compound, symmetry, system, functional, remark, result
a-InGaZnO4 obtained at a quenching rate of 3 K ps⁻¹, -, "Ga atom (bonded to 4 O; 3.53 Å from the defect) at an O vacancy holding one H (charge -1; as H on metal; the missing O was bonded to 2 In and 2 Zn; nearest metals In at 1.7 Å, Zn at 1.9 Å, In at 2.1 Å, Zn at 2.4 Å and Ga at 3.4 Å)", HSE06 on r2SCAN geometries, "such values missed their lab check; a learned potential made the glass; it may ionize in a larger cell; metals trap two of the electrons, and in HSE06 such forms are almost never as stable as charge +1; the sign means little, as η is near 1", ⁷¹Ga quadrupolar coupling constant C_Q -31.6 MHz
4H-SiC(0001) with 1 ML OH (one per top Si), -, "reaction O-H* + Si2Cl6 → O-Si(SiCl3)Cl2* + HCl (first ligand exchange; SiCl3 = trichlorosilyl), 0.98 nm² supercell", transition-state theory on r2SCAN+rVV10, this method missed its lab check on barriers; on the hexagonally stacked one of this polytype's two terraces, log10 of the number of barrier crossings per second per free site from the gas at 1 Torr and 100 °C -18.1; log10 of the number of barrier crossings per second per free site from the gas at 1 Torr and 200 °C -14.5; log10 of the number of barrier crossings per second per free site from the gas at 1 Torr and 300 °C -12.0; log10 of the number of barrier crossings per second per free site from the gas at 1 Torr and 400 °C -10.3; lg(k/s⁻¹) for passage over the barrier from the adsorbed state at 100 °C -12.2; lg(k/s⁻¹) for passage over the barrier from the adsorbed state at 200 °C -7.2
one Au adatom on the Al(111) surface biaxially compressed by 1.5%, -, -, RPBE, not checked against measurements, activation energy for adatom hopping along the easiest direction 0.117 eV; activation energy for adatom exchange with a surface atom 0.631 eV
amorphous Ga-Zn oxide (Ga:Zn = 5:1), -, "O atom (bonded to 2 Ga; 2.30 Å from the defect) at an O vacancy holding one H (charge +1; as H on metal; the missing O was bonded to 3 Ga; nearest metals Ga at 1.8 Å, Ga at 2.1 Å, Ga at 2.9 Å, Ga at 3.1 Å and Ga at 3.7 Å)", r²SCAN, such values missed their lab check; a learned potential made the glass; includes a lasting rearrangement of the glass, ¹⁷O QCC (C_Q) -6.39 MHz; quadrupolar asymmetry parameter ηQ 0.73
bilayer of MoSiGeN4 (N-Si-N-Mo-N-Ge-N from the bottom) on MoSi2N4 sliding from AbBcBbA BcCaCcB to AbBcBbA CaAbAaC stacking, -, "stacking order: bottom → top, anions: uppercase, in-plane lattices: strained to match", rev-vdW-DF2, not checked against measurements, "lattice constant 2.928 Å; change in the electrostatic potential discontinuity, top-side minus bottom-side vacuum -300.2 mV; half the magnitude of the change in 2D out-of-plane polarization on switching 1.329 pC/m; peak interlayer shear stress (out of AbBcBbA BcCaCcB stacking) 485 MPa"
a-HfO2 (6.7 F/nm²), -, "F atom (bonded to Hf of the surface) of intact adsorbed ClF3, coverage = 0.84/nm2", r2SCAN on r2SCAN+rVV10 geometries, "one small patch, and a learned potential made the glass; the surface is metastable, as it has a lower form; partly dissociated, with a bond stretched by over 18%; at best metastable, as a reacted form is lower", "ground-state Bader charge of F -0.65 e; Bader charge on core-ionised F, counting the hole's positive charge 0.00 e; change in adsorbate Bader electron population from the ground state to the core-hole state (overestimates electron transfer) 0.23"
Ru, "P6_3/mmc, No. 194", "interstitial C paired with Cu substituting for Ru, 4.48 Å pair in a 96-site cell, 1 host atom common to both first shells, C–Ru coordination number 6", RPBE on rescaled r2SCAN geometries, not checked against measurements, pair binding energy (positive when binding is favorable) 0.043 eV
a-In–Ga–Zn–O with cation ratio In:Ga:Zn = 2:1:3, -, "Zn atom (bonded to 4 O at 1.91 to 2.03 Å), quenched sample no. 4, free of defects", HSE06 on r2SCAN geometries, such values missed their lab check; a learned potential made the glass, ⁶⁷Zn quadrupolar coupling constant C_Q 20.1 MHz
the reaction CH3O* → CH3* + O* on Al-terminated Ni2Al3(10-11), -, -, rev-vdW-DF2, this method missed its lab check, activation barrier relative to the adsorbed reactant 1.60 eV
TiN(111) with a full NH adlayer extending the nitrogen sublattice, -, "C atom (in C2H6Al; bonded to 3 H and Al; one of 2 alike) of the adsorbed product of the step N-H* + AlMe3 → N-AlMe2* + CH4, coverage = 1.08/nm2", PBEsol ΔSCF on r2SCAN+rVV10 geometries, not checked against measurements; an idealized termination; the product may have lower forms; the hole is probably overscreened in this small cell, ΔBE(C 1s) vs. C bonded to 3 H and Al in AlMe3(g) (adsorbate-free surface work function added) -3.03 eV
Ta2N, P-31m, "interstitial Ar, most stable site, Ar taken from Ar gas", PBEsol on rescaled r2SCAN geometries, "not checked against measurements; the lowest interstitial has a host atom off its site, which may take a high barrier to reach; in the undisturbed crystal it would dissolve less, bind to vacancies more strongly and perhaps move faster", heat of solution without zero-point correction 11.54 eV; heat of solution with the ZPE correction calculated in r2SCAN 11.59 eV
Ir, "Fm-3m, No. 225", "random substitution of iridium by germanium, N_defects/N_sites = 2.9/100", r2SCAN on PBEsol geometries, -, "g(EF), electronic density of states per atom at the Fermi level 0.84 states/(eV atom)"
gas-phase dissociative electron attachment e⁻ + IrCp(CO)(thf) → Ir(CO)(thf)⁻ + Cp, -, thf: tetrahydrofuran, B2GP-PLYP-D3(BJ)//ωB97X-D3(BJ), not checked against measurements, thermodynamic threshold energy at 0 K 2.14 eV
hydroxylated wurtzite ZnO(0001) (5.6 bridging OH nm⁻²), -, "reaction O-ZnEt* + H2O2 → O-Zn(OEt)* + H2O (oxidant's insertion; following O-H* + ZnEt2 → O-ZnEt* + C2H6; the grafted Zn is bonded to one O and one OH of the surface), 1.08 nm² surface cell", rev-vdW-DF2//r2SCAN+rVV10, not checked against measurements; a higher saddle may lie on the way; other bonds change too; the polar slab has an unscreened field; the saddle covers only a later part of the step; the saddle covers only part of the step, activation energy of the reverse reaction starting from the adsorbed products 2.90 eV
bixbyite Y2O3, -, "(F_O–Zr_Y) defect complex, charge -1, spin 1/2, on the Y site with 6 O at a mean 2.28 Å, about C1 symmetry, nucleus: O with 4 Y at 2.23 to 2.28 Å, 4.06 Å from the atom with the most spin", HSE06, -, isotropic ¹⁷O HFCC -14.2 MHz; ¹⁷O anisotropic hfi parameter (A∥ − a)/2 -3.30 MHz; ¹⁷O quadrupole coupling constant -0.83 MHz; electric field gradient asymmetry parameter 0.76; Voronoi spin population of the atom 0.061 electrons; integrated s spin density inside the atomic PAW sphere 0.002 electrons
H-terminated Ge(100)-(2×1) (one H per dimer atom), -, "band of the symmetric N-C stretch of CH3 bonded to N (one mode per cell) at the reacting site after the step Ge-H* + SiMe3(NMe2) → Ge-NMe2* + SiHMe3, cell area 1.3 nm²", r2SCAN+rVV10, the product may have lower forms, mean length of the bonds involved in the stretch 1.453 Å; longitudinal Cartesian force constant between the bonded atoms 20.1 eV/Å²; proportion of the band due to the named motion 80 %